DFT results

At the DFT (PBEsol) level, Zr2N (No. 141) shows an E_form of -1.38 eV/atom. According to r2SCAN+D3(BJ), Zr3SnSe6Te2 (No. 1) (remark: doubtful: it includes the strain energy of another functional's geometry) has an E_form of -1.12 eV/atom.